DFT results

When NaCd2ScCl8 in P2/m is calculated with r2SCAN+rVV10, the mean Bader charge (Na) is 0.88 e, the mean Bader charge (Cd) is 1.25 e, the mean Bader charge (Sc) is 2.03 e and the mean Bader charge (Cl) is -0.68 e. When C3H3O3F4 in C2/c is calculated with r2SCAN+rVV10, the electrons per atom (filled shells, C 2p) is 1.8, the band centre from the valence band top (filled shells, C 2p) is -6.57 eV, the electrons per atom (filled shells, H 1s) is 0.4, the band centre from the valence band top (filled shells, H 1s) is -6.74 eV, the electrons per atom (filled shells, O 2p) is 4.8 and the band centre from the valence band top (filled shells, O 2p) is -3.22 eV. When Y$_{6}$RhPd$_{2}$ in P2$_{1}$/c is calculated with DFT (r2SCAN), the field gradient Vzz (Rh) is 2.07 ×10²¹ V/m², the field gradient's asymmetry (Rh) is 0.85, the field gradient Vzz (Pd) is -9.54 ×10²¹ V/m², the field gradient's asymmetry (Pd) is 0.65, the quadrupole coupling size (Pd) is 152 MHz and the highest NQR line (Pd) is 42.7 MHz. When Cu$_{2}$HgSiSe$_{2}$S$_{2}$ in Fmm2 is calculated with DFT (r2SCAN), the elastic constant (C11) is 108 GPa, the elastic constant (C12) is 37.1 GPa, the elastic constant (C13) is 61.0 GPa, the elastic constant (C22) is 133 GPa, the elastic constant (C23) is 58.0 GPa and the elastic constant (C33) is 90.3 GPa.